| Formula | Case | Method | Remark | Result |
|---|---|---|---|---|
| Ru(0001), with a quarter layer of O in hcp hollows (2×2) | Zn atom (bonded to 2 C, and to Ru of the surface) of intact adsorbed ZnEt2, coverage 0.57 per nm² | PBEsol ΔSCF on r2SCAN+rVV10 geometries | its lab check passed, but had no case like this; its calibration, in a metal, may not carry over; at best metastable, as a reacted form is lower | Zn 2p3/2 binding energy (referenced to the Fermi level, calibrated to one measured line) 1021.26 eV |
| CuBr(110) slab | surface area of 1.78 nm² per cell | r2SCAN+rVV10 | the whole slab distorted, so it may not be the real surface | E_VBM − E_vac of the slab -5.33 eV; CBM of the slab vs. vacuum -3.91 eV |
| amorphous HfO2 with 6.7 F per nm² | F atom (in ClF; bonded to Cl, and to Hf of the surface) of reacted ClF3 (split into ClF2 (on Hf) and F (on Hf)), coverage 0.84 per nm² | PBEsol ΔSCF on r2SCAN+rVV10 geometries | not checked against measurements; one small patch, and a learned potential made the glass; the surface is metastable, as it has a lower form; other products may be lower; less sure, as electrons probably drifted into a level that the hole pulls down | F 1s core-electron binding-energy shift relative to molecular ClF3 in the gas phase, F bound to Cl, mean over 3 atoms -2.22 eV |
| second activated complex formed when an aqueous H2PO4⁻ ion cleaves the zirconium–oxygen bond of the ZrO2 model compound Zr(OH)3-OZr(OH)3 | 3 further explicit waters, etchant at 1 mol/L, a path on which the metal first binds the new group; at this point: H transfer | B3LYP-D4/C-PCM | - | Zr–O distance to the leaving group 2.389 Å; imaginary frequency magnitude 524 cm-1 |
| α-Al2O3 | Si–Ga defect pair (Si_Al–Ga_Al), lowest formation energy configuration for each q | HSE06 | not checked against measurements | E_f(strained) − E_f(unstrained) for q = -1 at E_F = E_VBM, hydrostatic ΔV/V_0 = -1.5% 274 meV; E_f(strained) − E_f(unstrained) for q = -1 at E_F = E_VBM, hydrostatic ΔV/V_0 = +1.5% -274 meV; formation energy at -2% (001) biaxial strain relative to the unstrained crystal, charge state -1, Fermi level at the valence band maximum 663 meV; formation energy at +2% (001) biaxial strain relative to the unstrained crystal, charge state -1, Fermi level at the valence band maximum -870 meV; change in defect formation energy at -1% strain under uniaxial stress along [100] for charge state -1, most favorable orientation, Fermi level at the VBM 109 meV; change in defect formation energy at +1% strain under uniaxial stress along [100] for charge state -1, most favorable orientation, Fermi level at the VBM -160 meV |
| wurtzite AlN | Zr–Ca defect pair (Zr_Al–Ca_Al), charge -1, spin 1/2, about Cs symmetry, nucleus: Al with 4 N at 1.87 to 1.92 Å, 3.0 Å from the atom with the most spin | r2SCAN on HSE06 geometries | the isotropic part lacks core polarization | isotropic component of the aluminum-27 hyperfine interaction 36.4 MHz; b(²⁷Al) = (A_∥ − A_iso)/2 0.64 MHz |
| the 180° domain wall on (11-20) in R3c LiTaO3 | the Y wall, at +3% biaxial strain across the polar axis | r2SCAN | not checked against measurements | domain wall energy 69.9 mJ/m²; domain-wall sideways-motion barrier per unit area (entire wall advancing one step) 16.0 mJ/m²; ΔP across the domain wall 112.2 μC cm⁻² |
| P at the Σ9 (114)[1-10] symmetric tilt boundary in body-centred cubic W | GB solute coverage = 1.17 atoms nm⁻² | r2SCAN | this method missed its lab check | solute segregation energy from its most stable site in bulk W to the most favourable segregation site (negative for exothermic segregation) -3.01 eV |
| NbOI2-structured monolayer TaOBr2 | optimized from a polar starting geometry | PBEsol with spin-orbit coupling | not checked against measurements; it has no polar well | valence band maximum relative to the vacuum above (at X) -5.360 eV; vacuum-aligned CBM at Y (top-side vacuum reference) -4.516 eV |
| reaction AlH(Me-amd)* → Al(Me-amd)* + H* on Cu(111) | Me-amd: N,N'-dimethylacetamidinate | r2SCAN+rVV10//rev-vdW-DF2 | this method puts whole depositions too far uphill | ΔE_rxn (species adsorbed separately) -0.09 eV |
| α-Ga2O3:Hf (R-3c) with Hf_Ga on 3.12% of Ga sites, 1.3×10²¹ cm⁻³ | periodic charge-neutral doping, pristine r2SCAN lattice constants, SOC not included | LAK on r2SCAN geometries | not checked against measurements | folding-corrected band slope dE/dk at the Fermi surface relative to the undoped band's 0.98; spectral weight of the unfolded band at the Fermi surface 97 %; Hf character of the band at the Fermi surface 1.0 %; projected weight of the undoped band on the atom to be replaced, at the Fermi surface 1.7 % |
| bare GaN(10-10) | surface Ga atom (bonded to 3 N, and to F of the adsorbate; 0.2 Å above the adsorbate-free surface's top heavy atom; one of 3 alike) beside reacted NF3 (split into N2 (with N from the slab, on Ga) and 3 × F (on Ga)), coverage 1.01 per nm² | r2SCAN ΔSCF on r2SCAN+rVV10 geometries | its lab check passed, but had no case like this; other products may be lower | Ga 2p3/2 binding energy shift relative to the substrate peak 0.83 eV; initial-state contribution to the substrate-referenced gallium 2p3/2 binding-energy shift 0.28 eV; final-state component of the Ga 2p3/2 CLS (referenced to the substrate line) 0.55 eV |